Calculated properties

formula	symmetry	system	method	remark	total spin-up minus spin-down population of the As atoms [electrons]	total spin-up minus spin-down population of the Ga atoms [electrons]	total spin-up minus spin-down population of the S atoms [electrons]
zinc-blende GaAs	F-43m, No. 216	defect pair of substitutional S on the As site and a missing Ga atom, charge 0, spin 1, about Cs symmetry	r2SCAN on HSE06 geometries	the ground state is unsure	1.70	0.29	0.01